| compound | system | functional | remark | result |
|---|---|---|---|---|
| a bilayer of MoSSe (S-Mo-Se from the bottom) on WSe2 midway between AbA BaB and AbA CbC stacking | sites lettered from the bottom, anions in capitals, strained to a common lattice | optB86b-vdW | not checked against measurements; sensitive to the choice of valence shells | stacking energy relative to AbA BaB 22.06 meV per unit cell; interlayer distance between facing atomic planes 3.228 angstrom |
| monolayer WSe2 capped with one layer of H-WSTe (inner Te, central W, outer S) in the AbA CbC arrangement | stacking listed bottom to top, anions in uppercase, layers strained to a common in-plane lattice constant | optB86b-vdW | not checked against measurements; sensitive to the choice of valence shells | stacking energy relative to AbA BaB 39.58 meV per unit cell; interlayer distance between facing atomic planes 3.553 angstrom |
| a bilayer of WSSe (Se-W-S from the bottom) on MoSSe (Se-Mo-S from the bottom) with its upper layer shifted 7/12 of the cell's long diagonal from AbA AcA stacking | sites lettered from the bottom, anions in capitals, strained to a common lattice, AbA BaB is at 1/3 | r2SCAN+rVV10 | not checked against measurements | stacking energy relative to AbA BaB 22.54 meV per unit cell; interlayer distance between facing atomic planes 3.305 angstrom; change in electrostatic potential from the bottom vacuum to the top vacuum -1340.2 mV |
| antiparallel bilayer of MoSe2 in AbA CbC stacking | atomic planes listed from the bottom, A/B/C for anions and a/b/c for cations | HSE06-D3(BJ) on r2SCAN+rVV10 geometries | not checked against measurements; sensitive to the layer spacing, which this method didn't relax | stacking energy relative to AbA BaB 30.76 meV per unit cell |
| monolayer MoSe2 capped with one layer of H-MoSTe (inner Te, central Mo, outer S) in the AbA CbC arrangement | stacking listed bottom to top, anions in uppercase, layers strained to a common in-plane lattice constant | r2SCAN+rVV10 | not checked against measurements | stacking energy relative to AbA BaB 31.38 meV per unit cell; interlayer distance between facing atomic planes 3.605 angstrom; change in electrostatic potential from the bottom vacuum to the top vacuum -1379.2 mV; interlayer shear mode of rigid layers 9.3 cm⁻¹; LB mode frequency (rigid-layer approximation) 26.0 cm⁻¹; interlayer electron transfer (bottom to top) -4.91 ×10¹² cm⁻² |
| bilayer of H-MoSTe (S-Mo-Te from the bottom) on WSe2 in AbA AcA stacking | stacking listed bottom to top, anions in uppercase, layers strained to a common in-plane lattice constant | optB86b-vdW | not checked against measurements; sensitive to the choice of valence shells | stacking energy relative to AbA BaB 73.90 meV per unit cell; interlayer distance between facing atomic planes 3.655 angstrom |
| bilayer of WSSe (Se-W-S from the bottom) on WSe2 in AbA AcA stacking | stacking listed bottom to top, anions in uppercase, layers strained to a common in-plane lattice constant | HSE06-D3(BJ) on r2SCAN+rVV10 geometries | not checked against measurements; sensitive to the layer spacing, which this method didn't relax | stacking energy relative to AbA BaB 136.44 meV per unit cell |
| AbA-CbC-stacked antiparallel bilayer with MoSe2 on top of WSe2 | stacking listed bottom to top, anions in uppercase, layers strained to a common in-plane lattice constant | rev-vdW-DF2 | not checked against measurements; sensitive to the choice of valence shells | stacking energy relative to AbA BaB 24.96 meV per unit cell; interlayer distance between facing atomic planes 3.271 angstrom |
| bilayer of MoSSe (Se-Mo-S from the bottom) on MoSe2 with its upper layer shifted 1/6 of the cell's long diagonal from AbA AcA stacking | sites lettered from the bottom, anions in capitals, strained to a common lattice, AbA BaB is at 1/3 | r2SCAN+rVV10 | not checked against measurements | stacking energy relative to AbA BaB 45.12 meV per unit cell; interlayer distance between facing atomic planes 3.612 angstrom; change in electrostatic potential from the bottom vacuum to the top vacuum -727.4 mV |
| bilayer of MoSSe (S-Mo-Se from the bottom) midway between AbA BaB and AbA CbC stacking | atomic planes listed from the bottom, A/B/C for anions and a/b/c for cations | HSE06-D3(BJ) on r2SCAN+rVV10 geometries | not checked against measurements; sensitive to the layer spacing, which this method didn't relax | stacking energy relative to AbA BaB 33.40 meV per unit cell |